Simulation summary

Compound & Case & Method & Remark & log10 S at 400 °C (S being the uptake rate on bare Si divided by that on SiOCH) & log10 S at 500 °C (S being the uptake rate on bare Si divided by that on SiOCH) & log10 S at 600 °C (S being the uptake rate on bare Si divided by that on SiOCH) \\
\hline
bare Si(100), with buckled dimers (p(2×2)) versus methylated amorphous SiO2 (a model of SiOCH), with 2.8 Si-CH3 and 1.4 OH per nm² & initial uptake of GeCl4 with no inhibitor, under 10 Pa of precursor & transition-state theory on optB88-vdW//r2SCAN+rVV10 (no better than guessing on published processes) & r2SCAN+rVV10 missed its lab check on sticking probabilities; first steps on ideal surfaces, not a film's selectivity; one patch of a glass that a learned potential made; the slab may have a lower form; this approach missed its lab check on selectivity; uptake on bare Si may be too low & 7.3 & 6.5 & 5.9 \\